First-principles data

Within r2SCAN, F as an interstitial at the interface of In0.5Al0.5As on In0.5Ga0.5As(001) (1.44×10¹⁴ per cm²) is found to have a segregation energy E_seg from the In0.5Ga0.5As interior of -0.68 eV, a segregation energy E_seg from the In0.5Al0.5As interior of -0.06 eV and an impurity energy difference (In0.5Al0.5As bulk minus In0.5Ga0.5As bulk) of -0.62 eV.